Calculated properties

formula & symmetry & system & functional & remark & result \\
\hline
Au-Cu-In-Sn compound Au$_{3}$Cu$_{3}$In$_{2}$Sn & P3m1, trigonal & - & DFT-PBE & - & density of states within about 0.4 eV of the Fermi level 0.362 states/eV per atom \\
TiHf$_{3}$CN$_{3}$ & R3m, rhombohedral & $\mathrm{B_{N}}$ center (site 1 of 3), doped with 16.7% boron & DFT-PBE & - & density of states within about 0.4 eV of the Fermi level 0.309 states/eV per atom \\
B1 indium nitride & - & - & DFT-PBE & doubtful & density of states within about 0.4 eV of the Fermi level 0.040 states/eV per atom \\
tantalum tungsten nitride (Ta$_{3}$WN$_{4}$) & P-6m2, hexagonal & vanadium-for-Ta substitution (site 2 of 2), substitution level 1/12 & LAK & - & density of states within about 0.4 eV of the Fermi level 0.256 states/eV per atom \\
HfTiSi4 & P2/c & neutral Ti vacancy, 24-atom cell & r²SCAN+rVV10 & - & density of states within about 0.4 eV of the Fermi level 0.397 states/eV per atom \\
Pb$_{2}$Ge$_{2}$Se$_{2}$STe$_{3}$ & Cm, monoclinic & - & optB88-vdW & - & density of states within about 0.4 eV of the Fermi level 0.482 states/eV per atom \\
lanthanum ruthenium aluminum boride (LaRu$_{2}$Al$_{2}$B) & P4/mmm, tetragonal & $\mathrm{Ru_{Al}}^{×}$ center, simulation box of 24 atoms & DFT-PBE & - & density of states within about 0.4 eV of the Fermi level 0.561 states/eV per atom \\
Lu-Sc-Os compound LuSc$_{3}$Os$_{8}$ & P3m1, trigonal & - & DFT-r2SCAN & - & density of states within about 0.4 eV of the Fermi level 0.846 states/eV per atom; energy of mixing from LuOs2 and ScOs2 in the P63/mmc structure 1.835 meV/atom \\
niobium molybdenum nitride (NbMoN$_{2}$) & P-3m1, trigonal & - & DFT-PBEsol & - & density of states within about 0.4 eV of the Fermi level 0.446 states/eV per atom \\
dinickel boride (Ni$_{2}$B) & I4/mcm, tetragonal & $\mathrm{C_{B}}$ center, substitution level 1/8 & DFT-r2SCAN & - & density of states within about 0.4 eV of the Fermi level 0.615 states/eV per atom \\
Co-Al compound CoAl$_{3}$ & Pm-3m, cubic & - & r²SCAN+rVV10 & - & density of states within about 0.4 eV of the Fermi level 0.342 states/eV per atom \\
strontium zirconium ruthenium oxide (Sr$_{2}$ZrRuO$_{6}$) & I4/m, tetragonal & $\mathrm{v_{O}}^{×}$ center (4-fold site), simulation box of 30 atoms & DFT-r2SCAN & - & density of states within about 0.4 eV of the Fermi level 0.230 states/eV per atom; spin polarisation near the Fermi level -98.68 %; net spin moment of the cell 6 μB; largest spin moment on one atom 1.320 μB \\
B2 PdCu & Pm-3m & - & DFT-PBE & - & density of states within about 0.4 eV of the Fermi level 0.633 states/eV per atom \\
platinum palladium silicide (PtPdSi$_{2}$) & Pmn2$_{1}$, orthorhombic & $\mathrm{Sb_{Si}}$ center (site 2 of 2), doped with 6.25% antimony & DFT-PBE & - & density of states within about 0.4 eV of the Fermi level 0.295 states/eV per atom \\
NbTiCN & R3m, rhombohedral & - & optB86b-vdW & - & density of states within about 0.4 eV of the Fermi level 0.349 states/eV per atom \\
Na-Sn compound NaSn$_{5}$ & P-42$_{1}$m, tetragonal & $\mathrm{Al_{Sn}}$ center (9-fold site), substitution level 1/20 & DFT-PBEsol & - & density of states within about 0.4 eV of the Fermi level 0.217 states/eV per atom \\
C49 hafnium disilicide & Cmcm, orthorhombic & $\mathrm{Hf_{Si}}^{×}$ center (next to 6 Hf and 2 Si), simulation box of 30 atoms & DFT-PBEsol & - & density of states within about 0.4 eV of the Fermi level 0.274 states/eV per atom \\
Ba3N & P-31m & neutral N vacancy, 24-atom cell & DFT (LDA) & - & density of states within about 0.4 eV of the Fermi level 0.837 states/eV per atom \\
WMoN2 & Pmm2 & Cr substituting for Mo, 1 in 8 & DFT-PBEsol & - & density of states within about 0.4 eV of the Fermi level 0.518 states/eV per atom; spin polarisation near the Fermi level 4.16 %; net spin moment of the cell 1.903 μB; largest spin moment on one atom 1.782 μB \\
indium gallium telluride (In$_{2}$GaTe$_{3}$) & P-3m1, trigonal & $\mathrm{H_{i}}^{×}$ center, simulation box of 24 atoms & DFT-PBE & - & density of states within about 0.4 eV of the Fermi level 0.413 states/eV per atom \\
Ni$_{2}$Co$_{2}$Si$_{7}$Ge & Fmm2, orthorhombic & $\mathrm{v_{Si}}^{×}$ center (site 3 of 5), simulation box of 24 atoms & DFT-PBEsol & - & density of states within about 0.4 eV of the Fermi level 0.339 states/eV per atom \\
IrPt4 & I4/m & - & revPBE & - & density of states within about 0.4 eV of the Fermi level 1.459 states/eV per atom \\
titanium platinum selenide (Ti$_{2}$Pt$_{3}$Se$_{10}$) & P-3m1, trigonal & $\mathrm{v_{Se}}^{×}$ center (site 1 of 5), simulation box of 45 atoms & GFN1-xTB (tight binding) & - & density of states within about 0.4 eV of the Fermi level 0.674 states/eV per atom \\
Rh-Al compound Rh$_{2}$Al$_{5}$ & P6$_{3}$/mmc, hexagonal & $\mathrm{Ni_{Rh}}$ center (9-fold site), substitution level 1/8 & DFT-PBEsol & - & density of states within about 0.4 eV of the Fermi level 0.201 states/eV per atom \\